Calculated properties

When an adsorbed In5 cluster on an α-cristobalite SiO2(101) slab with areal densities of 2.4 nm⁻² for OSi(CH3)3 and 2.4 nm⁻² for OH (lowest-energy structure found, unreacted with the surface) is calculated with r2SCAN+rVV10 (remark: this method missed its lab check; may include a change of the surface itself; an atom lies within the surface; rests on an intact structure that is metastable against reacting with the surface), the Eb = (E_slab + n E_atom − E_cluster/slab)/n is 1.57 eV and the energy cost of dividing into two surface-bound clusters with 3 and 2 atoms is 2.11 eV. When the V_GaH_2 complex near the Al2SiO5/GaN(0001) interface (Ga-face GaN(0001)/Al2SiO5, interface no. 1, 3.5 Å on the GaN side) is calculated with DFT (r2SCAN) (remark: one site in one model; includes a wider rearrangement of the stack; a broken-symmetry spin state; not checked against measurements), the −ΔE for the capture of 2 free H atoms, with q = +1 before and after capture is 8.25 eV. When the complexation reaction [Cu(C2H3O2)2(H2O)3] + C2H3O2⁻ → [Cu(C2H3O2)3(H2O)2]⁻ + H2O in water (ligand, in any protonation state: acetate) is calculated with r2SCAN-D4/SMD//B3LYP-D4 with 12 explicit outer waters (remark: the same calculation in ωB97M-V/SMD missed its lab check; the method's mean absolute error on like measurements is 2.9 log units), the log10 of the complex formation constant at 25 °C is 2.0. We ran DFT (r2SCAN) on phosphorus in an interstitial position (P_i) in orthorhombic ZrSi2 (space group Cmcm, orthorhombic) (P_Si plus the kicked-out Si atom, p_P2 = 1 bar, competing compounds not considered) (remark: not checked against measurements) and found that its log10 of the equilibrium concentration of dissolved P in atoms per host atom at 100 °C is -32.1, its log10 of the equilibrium concentration of dissolved P in atoms per host atom at 400 °C is -19.8 and its log10 of the equilibrium concentration of dissolved P in atoms per host atom at 800 °C is -14.0. When gaseous H2S (name: hydrogen sulfide) is calculated with binary-encounter-Bethe (BEB) theory on G0W0 levels//ωB97X-D3(BJ) (remark: not checked against measurements), the σ_ion (total, electron impact, 12 eV) is 0.270 Å², the σ_ion (total, electron impact, 15 eV) is 0.869 Å², the σ_ion (total, electron impact, 20 eV) is 2.05 Å², the σ_ion (total, electron impact, 30 eV) is 3.57 Å², the σ_ion (total, electron impact, 50 eV) is 4.59 Å² and the σ_ion (total, electron impact, 70 eV) is 4.66 Å². We ran ωB97M-V//ωB97X-D3(BJ) (ωB97X-V for some structures) on the gas-phase formation of WO(CH3)2F2 and Al(CH3)2F from WO(CH3)F3 and Al(CH3)3 via ligand exchange (remark: not checked against measurements) and found that its enthalpy of activation at 298 K (singlet pathway, from separated reactants) is -53.8 kJ/mol. When a Ga atom (bonded to 5 O; 3.16 Å from the defect) at interstitial H (charge -1; as H on metal; nearest metals Ga at 1.9 Å, In at 1.9 Å, Ga at 3.0 Å, Ga at 3.2 Å and Ga at 3.5 Å) in amorphous indium gallium oxide with an atomic In:Ga ratio of 1:5 is calculated with DFT (r2SCAN) (remark: such values missed their lab check; a learned potential made the glass; usually not the lowest form at this charge), the ⁷¹Ga C_Q is 15.0 MHz and the asymmetry parameter η of the electric field gradient tensor is 0.81. We ran BEEF-vdW on rev-vdW-DF2 geometries on an ordered monolayer of the thiol C6H6S (R-SH → RS* + ½ H2, R = phenyl) on bare θ-TaN(0001), Ta termination (2-molecule cell, 4.48 molecules/nm²) (remark: not checked against measurements; the uncoated surface has a lower, rebuilt form; a ring has leant over, and binds through its carbons) and found that its reaction energy per molecule relative to the uncoated surface and gas-phase molecules (negative = favorable) is -2.49 eV. We ran HSE06 on r2SCAN geometries on an O atom (bonded to 3 In; 3.32 Å from the defect) at interstitial H (charge -1; as H on metal; nearest metals In at 1.9 Å, In at 2.0 Å, Zn at 2.7 Å, In at 3.2 Å and In at 3.4 Å) in amorphous In-Zn oxide (In:Zn = 5:1) (remark: such values missed their lab check; a learned potential made the glass; usually not the lowest form at this charge) and found that its C_Q(¹⁷O) is 6.11 MHz. We ran hybrid DFT (HSE06) on a vanadium-for-silicon substitution neighboring fluorine in an interstitial position in 4H-SiC (space group P6_3mc, hexagonal) (4H polytype, charge -2, spin 1, on the hexagonal site of Si, about Cs symmetry, nucleus: V with 1 F at 1.92 Å and 4 C at 2.03 to 2.09 Å, part of the defect and with the most spin) (remark: transition-metal guests' couplings missed their lab check; the orbital term is left out, and may be large) and found that its isotropic part of the ⁵¹V A tensor is -75.7 MHz and its dipolar ⁵¹V hyperfine coupling T (A∥ = a_iso + 2T) is 7.98 MHz. We ran hybrid DFT (HSE06) on the magnesium-silicon pair (Mg_Hf–Si_Hf) in ferroelectric orthorhombic HfO2 (charge -1, spin 1/2, about C1 symmetry, nucleus: O with 1 Si at 1.75 Å and 1 Hf at 2.44 Å, with the most spin) (remark: this charge is never the stable one; the electron may be partly the host's own) and found that its ¹⁷O Fermi contact term is -50.3 MHz, its anisotropic ¹⁷O hyperfine coupling constant b (A∥ = a + 2b) is -116 MHz, its ¹⁷O nuclear quadrupole coupling e²Qq/h is -11.3 MHz, its ηQ is 0.85, its spin density integrated over the atom's Voronoi cell is 0.737 electrons and its net s-electron spin within the atom's projector augmented-wave sphere is 0.012 electrons. When an O atom (bonded to 1 Ga and 2 Zn; 2.83 Å from the defect) at an O vacancy holding one H (charge -1; as H on metal; the missing O was bonded to 4 Zn; nearest metals Zn at 1.9 Å, Zn at 2.0 Å, Zn at 2.1 Å, Zn at 2.2 Å and Zn at 3.4 Å) in amorphous gallium zinc oxide with an atomic Ga:Zn ratio of 1:5 is calculated with LAK on r2SCAN geometries (remark: such values missed their lab check; a learned potential made the glass; it may ionize in a larger cell; metals trap two of the electrons, and in HSE06 such forms are almost never as stable as charge +1), the C_Q(¹⁷O) is 4.06 MHz. When beryllium-doped cubic BN (space group F-43m), 6.25% B-site substitution, 5.3×10²¹ cm⁻³ (periodic neutral impurities, r2SCAN lattice of the undoped host, spin-orbit coupling neglected) is calculated with DFT (r2SCAN) (remark: the same calculation in HSE06 missed its lab check), the rigid-band optical mass of the undoped host at the same hole density is 0.758 m_0 and the unscreened plasma energy Ep for an equal density of holes in the frozen band structure of the undoped crystal is 3.11 eV. When a surface Zn atom (bonded to 3 S, and to S of the adsorbate; 0.2 Å below the adsorbate-free surface's top heavy atom) beside intact adsorbed EtSH on bare zinc-blende ZnS(110) (coverage 0.82 per nm²) is calculated with HSE06 ΔSCF on r2SCAN+rVV10 geometries (remark: its lab check passed, but had no case like this; its calibration, in a metal, may not carry over), the binding energy Eb of the zinc 2p3/2 level with respect to the vacuum level of the surface without adsorbates (calibrated to one measured line) is 1027.23 eV. When the dissociation of adsorbed CH3C(C)C(C)CH2 into adsorbed CH2C(C)C(C)CH2 and H on the Al/Ru-terminated RuAl(110) surface is calculated with RPBE//rev-vdW-DF2, the activation energy from the adsorbed reactant is 0.83 eV. We ran LC-ωPBE-D3(BJ)/SMD//B3LYP-D4 on the aqueous cleavage of the Si-N bond of Si(OSi(OH)3)(OH)2-NHSiH3 (a cluster model of nitride with silica on it) by HO2⁻ (keeping its O-O bond) (associative pathway, 3 additional explicit waters, etchant concentration 1 mol/L) (remark: this method missed its lab check; ωB97M-V's Si-N barriers are far below those from measured etch rates) and found that its free energy of activation ΔG_act (25 °C, max. rise from reactants or any prior minimum) is 41.2 kJ/mol and its log10 of the Eyring rate constant per bond (s⁻¹) at 25 °C and 1 M etchant is 5.6.